Calculated properties

Within rev-vdW-DF2, the band of the O-H stretch of weakly hydrogen-bonded OH bonded to two La (one mode per cell) at the reacting site before the step O-H* + HfCl4 → O-HfCl3* + HCl on hexagonal La2O3(0001) hydroxylated to 10.0 OH groups per nm² (1.2 nm² per periodic cell) (remark: such values missed their lab check in r2SCAN+rVV10; one of several forms of this termination) is found to have a harmonic frequency of 3672 1/cm. Within LAK on r2SCAN geometries, an O atom (bonded to 2 In and 2 Zn; 2.56 Å from the defect) at an O vacancy holding one H (charge -1; as H on metal; the missing O was bonded to 1 In and 3 Zn; nearest metals In at 1.5 Å, Zn at 1.8 Å, Zn at 1.9 Å, Zn at 2.2 Å and In at 3.3 Å) in amorphous In-Zn oxide (In:Zn = 1:3) (remark: such values missed their lab check; a learned potential made the glass; it may ionize in a larger cell; metals trap two of the electrons, and in HSE06 such forms are almost never as stable as charge +1) is found to have an oxygen-17 quadrupolar coupling C_Q of -1.56 MHz. Within ωB97M-V/SMD//B3LYP-D4, the third intermediate in the aqueous cleavage of the Si-B bond of SiF3-BH3⁻ (a cluster model of boron-doped silicon) by OH⁻ (3 further explicit waters, etchant at 1 mol/L, associative path; at this point: adduct) (remark: continuum solvation is poor at so high a charge) is found to have a Si(central)–B(leaving) Wiberg index of 0.28, an IAO-derived charge of the silicon center of 1.91 e, a partial charge on the leaving boron from intrinsic atomic orbital analysis of -0.39 e and a Wiberg index of the Si–O bond just formed of 0.87. Within rev-vdW-DF2, the band of the Si-O stretch of O bonded to Hf and Si (mixed with the C-C stretch of CH3 bonded to C; the higher in wavenumber of 2 such; 2 modes per cell) at the reacting site after the step O-H* + (O)2Hf(NEtMe)2* → (O)3Hf(NEtMe)* + HNEtMe (earlier: Hf(NEtMe)4 binds at O-H and loses NEtMe as HNEtMe, then the grafted group loses NEtMe as HNEtMe to another O-H) on amorphous SiO2 surface with 4.1 OH groups per nm² (1.5 nm² per periodic cell) (remark: such values missed their lab check in r2SCAN+rVV10; one small patch, and a learned potential made the glass; the product may have lower forms) is found to have an intensity-weighted centroid of the harmonic frequencies of 1050 1/cm. Within RPBE on r2SCAN geometries, Pd replacing B in hexagonal zirconium diboride (space group P6/mmm) (remark: not checked against measurements; may not be converged with the cell's size) is found to have a heat of solution of palladium (references: bulk Pd and bulk B) of 3.90 eV. Within binary-encounter-Bethe (BEB) theory on G0W0 levels//ωB97X-D3(BJ), gaseous SiH(OMe)2 (name: hydridodimethoxosilicon) (remark: not checked against measurements) is found to have a total electron-impact ionization cross section at 8 eV of 0.000923 Å², a total electron-impact ionization cross section at 10 eV of 0.250 Å², a total electron-impact ionization cross section at 12 eV of 0.571 Å², a total electron-impact ionization cross section at 15 eV of 1.73 Å², a total electron-impact ionization cross section at 20 eV of 4.39 Å² and a total electron-impact ionization cross section at 30 eV of 8.51 Å². Within dielectric-dependent r2SCAN hybrid on r2SCAN geometries, Cu interstitial at the vacancy-type Frank partial in cubic silicon (space group Fd-3m) (Burgers vector 1/3⟨111⟩, line along ⟨110⟩, fault plane (111), core structure: 5/7 ring, with every atom fourfold, one defect per 15.4 Å of line) (remark: the same calculation in r2SCAN missed its lab check) is found to have a dislocation binding energy of the defect with charge +1, positive if attractive of 0.49 eV. The Ge-Ge pair (Ge_Al–Ge_Al) in α-aluminum oxide (charge +1, spin 1/2, about C3 symmetry, nucleus: O with 2 Al at 1.85 to 1.88 Å and 1 Ge at 1.93 Å, 2.25 Å from the atom with the most spin, mean of 3 alike) was studied in DD-PBE0 on HSE06 geometries (remark: this charge is never the stable one; the sign means little, as η is near 1), where its electric quadrupole interaction constant eQV_zz/h of O-17 equals 3.30 MHz. graphene (free-standing) with a divacancy whose 4 rim atoms are N instead of C, plus one Cl atom was studied in r2SCAN+rVV10 (remark: r2SCAN+rVV10 missed the one such barrier measured; a lower site may be missing; the atom probably desorbs more easily than it passes), where its permeation barrier across the sheet relative to the landing site equals 3.05 eV. Within ωB97M-V//ωB97X-D3(BJ), the gas-phase ion-pair formation e⁻ + P(NH2)(OtBu)2 → P(OtBu)2⁺ + NH2⁻ + e⁻ (remark: not checked against measurements) is found to have a reaction threshold energy from thermochemistry at 0 K of 8.69 eV. the reaction Ni(CH2CHCH2)2* → Ni(CH2CHCH2)(CH2CHCH)* + H* on Ni-terminated δ-Ni2Si(100) (axes b < a < c) precovered with 2.9 N(CH3)2 per nm² (1.05 nm² cell) was studied in optB88-vdW//rev-vdW-DF2 (remark: the same calculation in rev-vdW-DF2 missed its lab check on clean surfaces' barriers; the layer rearranges into a higher form than its reference, and a lower one may exist; it binds differently on the clean surface), where its TS energy shift, covered minus clean surface, gas-referenced equals 1.63 eV. Within rev-vdW-DF2 with HSE06 band edges, Gd replacing Al in zinc-blende aluminum phosphide (space group F-43m) (chemical potentials referenced to the elemental phases) (remark: the guest's 4f shell is frozen; not checked against measurements) is found to have a defect formation energy at mid-gap of 0.51 eV and a thermodynamically stable charge state at EF = E_VBM + Eg/2 of 0.00 e. the NbN/Al0.86Sc0.14N/NbN stack in short circuit ((0001)-oriented wurtzite film, N-terminated (111) electrodes) (8 cation planes thick, ordered alloy with zigzag chains of the rarer cation, rock-salt NbN strained to fit the film, single domain, at the interface that the polarization points away from) was studied in r2SCAN+rVV10 (remark: not checked against measurements; an electrode reconstructed; an interface reacted; the film reconstructed here), where its distance between the film's outermost cation plane and the first electrode plane equals 3.16 Å, its intralayer buckling of the electrode's 1st layer equals 0.38 Å, its electrode Bader charge (half nearest the interface) equals 2.31 e/nm², its average net Bader charge of the outermost N in the film equals -2.10 e and its maximum height of the film's N atoms above its outermost cation plane equals 0.67 Å. Ta_n (n = 3) on bare rutile-phase TiO2(110) (energetically best mounded or standing shape) was studied in r2SCAN+rVV10 (remark: depends on the slab's thickness), where its shortest intracluster Ta–Ta distance equals 2.49 Å, its distance to the nearest surface O atom equals 2.00 Å, its Σq_Bader over the cluster atoms equals 2.52 e, its net Hirshfeld spin moment of the cluster equals 1.0 Bohr magnetons and its cluster adhesion energy referenced to the unrelaxed gas-phase cluster in its supported shape (positive means bound) equals 9.38 eV. Within r2SCAN+rVV10//rev-vdW-DF2, the reaction Rh(CH2CHCHCH2)(Cp)* → Rh(CH2CHCHCH2)* + (Cp)* on Rh(211) precovered with 7.9 NH per nm² (1.78 nm² cell) (remark: the same calculation in rev-vdW-DF2 missed its lab check on clean surfaces' barriers; the slab's lower magnetic state isn't used) is found to have a barrier height from the adsorbed reactant to the transition state of 0.10 eV and a transition-state energy relative to the gas-phase reactant of -1.09 eV. Within binary-encounter-Bethe (BEB) theory on G0W0 levels//ωB97X-D3(BJ), gaseous CH3CHF2 (name: 1,1-difluoroethane) (remark: not checked against measurements) is found to have an electron energy E_max at peak ionization cross section of 100 eV. Within PBEsol ΔSCF on HSE06 geometries, a Si atom (bonded to 3 C at 1.83 to 1.88 Å and 1 N at 1.90 Å; bonded to the added N; 1.0 Å into the 4H-SiC from the interface at the Si face (0001) of 4H-SiC) at a C dangling bond (backed by three Si, a C adatom over a second-layer C) with N in place of the C (charge +2; 0.1 Å into the 4H-SiC from the interface at the Si face (0001) of 4H-SiC) in a stack of SiO2 on the polar faces of 4H-SiC (remark: atoms' shifts narrowly missed their lab check; one small model of the interface; a final state kept from drawing electrons into an empty level; the frozen core made Si's shifts 12% too large in test molecules) is found to have a Si 2p core-level shift relative to the same atom in the defect-free structure of 2.00 eV, an initial-state component of the Si 2p CLS vs. the same atom in the defect-free cell of 2.09 eV and a screening part of the defect-induced Si 2p core-level shift (same atom, with vs. without the defect) of -0.09 eV. Ta replacing Al in aluminum nitride (total magnetization (μB): 0 for q = +2, 1 for q = +1) was studied in HSE (remark: such values missed their lab check), where its PL FWHM (0 K, electron capture, initial charge +2) equals 0.47 eV and its emission bandwidth at 0 K for hole capture by a center of charge +1 equals 0.50 eV. The reaction Hf-O + NH3 → Hf-NH2 + H-O of one molecule with one Hf-O bond in amorphous-phase Hf2Si2O5N2 (at one 2.33 Å bond picked as typical, with the attacked Hf bonded to 5 O and 2 N, and the leaving O to 1 Si and 2 Hf at angles of 87° and 108° to the bond, in the product) was studied in r2SCAN+rVV10 (remark: a learned potential made the glass; other bonds change too; the attacked bond doesn't fully break), where its distance of the departing oxygen atom from the attacked hafnium atom equals 2.79 Å, its d(Hf–N) between the attacked atom and the N from the molecule equals 2.31 Å, its d(N_molecule–H_transferred) equals 2.58 Å and its distance between the leaving O and the transferred H equals 0.97 Å. Within ωB97M-V/SMD//B3LYP-D4, the reaction of the F⁻ anion with Si(OSiH3)F2–OSiH3 (model compound for SiO2) that cleaves the Si–O linkage in water (2 additional explicit water molecules, 1 M etchant, associative mechanism) (remark: this method missed its lab check; the change with temperature is unreliable) is found to have a maximum Gibbs energy rise from the reactants or any minimum to a later transition state at 80 °C of 67.9 kJ mol⁻¹ and a log10 k (Eyring, per bond, k in s⁻¹, 80 °C, 1 M etchant) of 2.8. the P-4m2 phase of GaAlAs2 in which carbon substitutes for 6.25% of the arsenic atoms (1.4×10²¹ dopants per cm³) (chemically ordered alloy, periodic neutral impurities, r2SCAN lattice of the undoped host, spin-orbit coupling neglected) was studied in HSE06 on r2SCAN geometries (remark: this method missed its lab check), where its Burstein–Moss shift ΔEBM (undoped host, rigid bands, same hole concentration) equals 0.389 eV, its hole optical mass from rigid-band filling of the pure host to the same carrier concentration equals 0.494 m₀ and its unscreened ħω_p (undoped host, rigid bands, same hole concentration) equals 1.95 eV. Within DD-RSH-CAM, B replacing S in 1T-hafnium disulfide (space group P-3m1) is found to have a nearest-neighbour B–Hf distance, charge state -2 of 2.23 Å, a magnitude of the B displacement from its lattice site for defect charge -2 of 0.25 Å, a nearest-neighbour B–Hf distance, charge state -3 of 2.21 Å and a magnitude of the B displacement from its lattice site for defect charge -3 of 0.24 Å. Within optB88-vdW//rev-vdW-DF2, the loss of one Cl atom from adsorbed Ti(CH3)Cl3 to the N/Ti-terminated TiN(100) surface, leaving Ti(CH3)Cl2* and Cl* (remark: this method puts whole depositions too far uphill) is found to have a reaction energy for separately adsorbed reactants and products of 0.86 eV. Within PBEsol ΔSCF on r2SCAN+rVV10 geometries, an N atom (bonded to 2 C and Si) of intact adsorbed SiMe2(NMe2)2 on monoclinic HfO2(001) after fluorination, with 7.6 F atoms/nm² in bridge sites (θ = 0.95 nm⁻²) (remark: not checked against measurements; one of several forms of this termination; the surface is metastable, as it has a lower form) is found to have a ΔBE(N 1s) relative to N bonded to 2 C and 1 Si in Me2Si(NMe2)2(g) of 0.41 eV.